DFT results

We ran r2SCAN+rVV10+SOC on arsenic on the silicon site in D88 Zr₅Si₃ (site fraction 1/12) (remark: doubtful: it includes the strain energy of another functional's geometry) and found that its substitution energy is -0.77 eV.